| Formula | Space group | System | Theory | Near-Fermi-level density of states (DOS, window half-width ≈ 0.4 eV) [states/eV per atom] |
|---|---|---|---|---|
| TaRuP | Pnma | Ir substituting for Ru, 1 in 8 | optB88-vdW | 0.381 |
| VW3CN3 | P3m1 | neutral N interstitial, 32-atom cell | r2SCAN | 0.310 |